Calculated properties

Formula  Space group  Case  Functional  Result
ordered Sn₀.₅Ge₀.₂₅Si₀.₂₅  R3m  -  DFT (PBEsol)  density of states within about 0.2 eV of the Fermi energy 0.123 states/eV per atom
Mg₄La₂PtLi  Amm2  -  DFT (PBEsol)  lowest Γ-point phonon frequency excluding acoustic modes (imaginary reported as negative) 66.08 cm⁻¹
ZrTi3B2  P-1  -1.5% biaxial strain in the (100) plane  DFT (PBEsol)  density of states within about 0.4 eV of the Fermi energy 0.753 states/eV per atom; E_strained − E_unstrained 6.447 meV per atom; mean biaxial stress (tension positive) -5.153 GPa
AgBiSiSe₄  I4̄  -  PET-OMAD-S (machine-learned potential)  lowest Γ-point phonon frequency excluding acoustic modes (imaginary reported as negative) 31.65 cm⁻¹